Computed values

With r2SCAN, we obtain for Cs2Pb2I2Cl3Br in Amm2, orthorhombic (+1.8% shear strain between [100] and [001]) (remark: without LO-TO splitting) a top optical phonon of 217 cm⁻¹.

With rSCAN, we obtain for VB3 in R-3m a density of states within about 0.2 eV of the Fermi level of 0.346 states/eV per atom.

With r2SCAN, we obtain for Ru10SiGe in C2/m, monoclinic an energy of formation of 0.05 eV per atom.

With HSE06, we obtain for TaGe2 in Fddd a density of states within about 0.2 eV of the Fermi level of 0.231 states/eV per atom.